crystal  symmetry  case  functional  remark  result
HfVSi(100) slab  P4/nmm  film thickness 9.1 Å  r2SCAN  -  surface energy per unit area 2.80 J m⁻²
B$_{6}$N$_{3}$AsP$_{2}$  P31m  -  PBE  -  hole effective mass (harmonic mean over directions) 0.366 mₑ; alloy formation enthalpy from the P3m1 parent compounds B$_{2}$NP and B$_{2}$NAs -0.171 meV/atom
yttrium niobate  P2$_{1}$  -  optB86b-vdW  -  hole effective mass (harmonic mean over directions) 1.802 mₑ
NaInF$_{4}$(11-20) slab  R-3m  film thickness 5.8 Å  LDA  doubtful: it includes the strain energy of another functional's geometry  surface energy per unit area 0.43 J m⁻²